Simulation summary

compound, symmetry, theory, calculated band gap with SOC [eV]
orthorhombic Ni2InP, "Pmmn, orthorhombic", HSE, 0.00